Simulation summary

Within r2SCAN+rVV10, the reaction Zr(NMe2)4 → Zr(NMe2)3* + NMe2* (Zr(NMe2)4 = tetrakis(dimethylamido)zirconium) at a full inhibitor layer of bis(dimethylamino)dimethylsilane (bound by SiMe2(NMe2)2 → SiC4H12N* + C2H6N*; 1.3 per nm²) on pristine W(110) (1.48 nm² surface unit cell) (remark: the inhibitors move aside, over an unknown barrier) is found to have a Zr–N distance of the forming or breaking bond in the activated complex of 2.95 Å, a Zr–W distance of the forming or breaking bond in the activated complex of 4.70 Å and a N–W distance of the forming or breaking bond in the activated complex of 2.17 Å.